Calculated properties

When a single Ru adatom at a B step of stepped Ru(0001) (triangular microfacet, every third step-edge site being Sb) is calculated with GGA-PBEsol (remark: the adatom is metastable, as it's lower once it enters or rearranges the surface; functionals disagree on its spin; the added element's arrangement is assumed), the energy at the step's foot relative to the terrace is -0.611 eV.
We ran RPBE on a single gold adatom at the B-type step edge, with its triangular microfacet, on copper (111) and found that its energy at the step's foot relative to the terrace is -0.442 eV.
When a single Rh adatom at an A step (with a square microfacet), with Bi in every second site of its edge, of Rh(111) is calculated with GGA-PBEsol (remark: the adatom is metastable, as it's lower once it enters or rearranges the surface; the added element's arrangement is assumed), the energy at the step's foot relative to the terrace is -1.059 eV.
We ran RPBE on a lone molybdenum adatom at a close-packed step on Mo(110) whose edge has ruthenium in every second site (remark: the added element's arrangement is assumed) and found that its energy at the step's foot relative to the terrace is -0.366 eV.